r²SCAN shifted to the HSE06 gap gives ZnMg2F6 (P-3m1) a n_⊥c (λ = 589 nm) of 1.42 and a refractive index at 589 nm for light polarized along c of 1.40. r²SCAN+rVV10 shifted to the HSE06 gap gives PdRb2Br4Cl2 (I4/mmm) a n_⊥c (λ = 589 nm) of 3.11 and a refractive index at 589 nm for light polarized along c of 2.40. r²SCAN shifted to the HSE06 gap gives Ba2NpO10P2 (C2/m) a b-axis refractive index at 589 nm of 1.71, a refractive index n at 589 nm for polarisation normal to (100) of 1.72 and a refractive index at 589 nm for light polarized along c of 1.78. r²SCAN shifted to the HSE06 gap gives BeCs2GeO4 (Fddd) a real part of the refractive index for E ∥ a at 589 nm of 1.70, a b-axis refractive index at 589 nm of 1.67 and a refractive index at 589 nm for light polarized along c of 1.66. r²SCAN+rVV10 shifted to the HSE06 gap predicts that ZrInHgI6 (P312) has a n_⊥c (λ = 589 nm) of 2.42 and a refractive index at 589 nm for light polarized along c of 2.50. r²SCAN shifted to the HSE06 gap gives NbNd2KO6 (C2/m) a 589 nm index of refraction with vibration direction nearly normal to (001) of 1.99, an index of refraction at 8° to the a-axis for a wavelength of 589 nm of 2.00 and a b-axis refractive index at 589 nm of 2.01. r²SCAN shifted to the HSE06 gap gives ordered Sr2NBr0.5Cl0.5 (R-3m) a n_⊥c (λ = 589 nm) of 2.18 and a refractive index at 589 nm for light polarized along c of 2.19. r²SCAN shifted to the HSE06 gap predicts that ThP4O12 (P-1) has a n (λ = 589 nm, E at 42° to b) of 1.61, a 589 nm refractive index for polarization 34° off the c-axis of 1.63 and an index of refraction at 39° to the a-axis for a wavelength of 589 nm of 1.64.